Calculated properties

Within HSE06 hybrid DFT, CaS3Sn (space group R-3c) (remark: without LO-TO splitting) is found to have a highest optical phonon frequency at Γ of 361 1/cm. Al6GaSb7 (space group I-4m2) was studied in PET-OMat-S (machine-learned potential) (remark: without LO-TO splitting), where its highest optical phonon frequency at Γ equals 330 1/cm. Ca3Bi2 (calcium bismuthide) (space group P-3m1) was studied in DFT (PBEsol) (remark: without LO-TO splitting), where its highest optical phonon frequency at Γ equals 173 1/cm. Within r2SCAN meta-GGA, KTaF6 (space group R-3m) (on the lattice of TlTaF6) (remark: without LO-TO splitting) is found to have a highest optical phonon frequency at Γ of 683 1/cm.